Calculated properties

## TlCdVO4 (P1)
r2SCAN meta-GGA results
total magnetic moment per atom: 0.00 Bohr magnetons per atom

## ThGeOTe<sub>2</sub> (P4/nmm)
r2SCAN+rVV10 results
total magnetic moment per atom: 0.00 Bohr magnetons per atom

## B2 GdAl
r2SCAN meta-GGA results
total magnetic moment per atom: 0.00 Bohr magnetons per atom

## VSiO<sub>3</sub> (R3c)
r2SCAN+U results
total magnetic moment per atom: 0.00 Bohr magnetons per atom

## TiV<sub>2</sub>C<sub>2</sub> (R-3m)
r2SCAN meta-GGA results
total magnetic moment per atom: 0.00 Bohr magnetons per atom

## V<sub>3</sub>S (I-42m)
r2SCAN meta-GGA results
total magnetic moment per atom: 0.00 Bohr magnetons per atom

## chalcopyrite LiAlTe<sub>2</sub>
HSEsol results
total magnetic moment per atom: 0.00 Bohr magnetons per atom

## YPd<sub>3</sub>Be (Pm-3m)
r2SCAN meta-GGA results
total magnetic moment per atom: 0.00 Bohr magnetons per atom

## Lu<sub>4</sub>Ge<sub>2</sub>O (I4/mmm)
r2SCAN meta-GGA results
remark: the magnetic order is undecided
total magnetic moment per atom: 0.20 Bohr magnetons per atom

## Hf<sub>3</sub>Zr<sub>3</sub>N<sub>8</sub> (R-3m)
r2SCAN+rVV10 results
total magnetic moment per atom: 0.00 Bohr magnetons per atom

## GdMg<sub>2</sub>Rh<sub>5</sub>B<sub>2</sub> (Cmmm)
r2SCAN meta-GGA results
total magnetic moment per atom: 0.71 Bohr magnetons per atom

## Pd<sub>2</sub>TeS<sub>6</sub> (P-1)
HSE06+D3 results
total magnetic moment per atom: 0.00 Bohr magnetons per atom

## Sr<sub>3</sub>P<sub>2</sub>S<sub>8</sub> (P-3)
r2SCAN+rVV10 results
total magnetic moment per atom: 0.00 Bohr magnetons per atom

## TiOsP (Pnma)
r2SCAN meta-GGA results
total magnetic moment per atom: 0.00 Bohr magnetons per atom

## Ag<sub>3</sub>TaTe<sub>4</sub> (P-43m)
HSE06 hybrid DFT results
total magnetic moment per atom: 0.00 Bohr magnetons per atom

## LaIrGe (I4<sub>1</sub>md)
r2SCAN meta-GGA results
total magnetic moment per atom: 0.00 Bohr magnetons per atom

## GaLaS5Sr2 (Fmmm)
r2SCAN meta-GGA results
total magnetic moment per atom: 0.00 Bohr magnetons per atom

## BaZnSb<sub>2</sub> (I4/mmm)
optB86b-vdW results
total magnetic moment per atom: 0.00 Bohr magnetons per atom

## LiFeGe (Pmmn)
r2SCAN meta-GGA results
total magnetic moment per atom: 0.88 Bohr magnetons per atom

## NaRu<sub>4</sub>P<sub>4</sub> (P4/mmm)
r2SCAN+rVV10 results
total magnetic moment per atom: 0.00 Bohr magnetons per atom

## LiNi<sub>4</sub>Ga (Amm2)
DFT (PBE) results
total magnetic moment per atom: 0.00 Bohr magnetons per atom

## KLi2SrH6 (Fm-3m)
r2SCAN meta-GGA results
total magnetic moment per atom: 0.00 Bohr magnetons per atom

## LiCo<sub>3</sub>Ge<sub>2</sub>O<sub>8</sub> (C2/c)
r2SCAN+U results
total magnetic moment per atom: 0.00 Bohr magnetons per atom

## WMn<sub>2</sub>B<sub>2</sub> (I4/m)
r2SCAN meta-GGA results
total magnetic moment per atom: 0.91 Bohr magnetons per atom